| crystal | case | theory | remark | result |
|---|---|---|---|---|
| hydrolytic Si–Si scission of SiH(GeH3)2-SiH3, a cluster model for SiGe, in water | neat H₂O, direct path not via an adduct, 3 added explicit H₂O | ωB97M-V/SMD//B3LYP-D4 | this method missed its lab check | electronic energy ΔE of the prereaction complex referenced to the free reactants -23.3 kJ/mol; electronic energy of the first transition state relative to the separated reactants (Si-O forms, Si-Si breaks and H transfer) 107.2 kJ/mol; electronic energy of the intermediate (bond cleaved, new group on the center) relative to the separated reactants 91.4 kJ/mol; TS2 electronic energy (3 × H transfer, vs. free reactants) 95.5 kJ/mol; ΔE_elec of the product complex vs. separated reactants -75.4 kJ/mol |
| a-In-Ga-O (cation ratio In:Ga = 3:1) | In atom (bonded to 5 O; to 6 O without the defect; 2.52 Å from the defect) at an O vacancy holding one H (charge +1; as H on metal; the missing O was bonded to 3 In and 1 Ga; nearest metals Ga at 1.7 Å, In at 2.2 Å, In at 2.5 Å, Ga at 3.3 Å and In at 3.4 Å) | LAK on r2SCAN geometries | such values missed their lab check, which had only other elements; a learned potential made the glass | nuclear quadrupole interaction constant C_Q(¹¹⁵In) 131 MHz |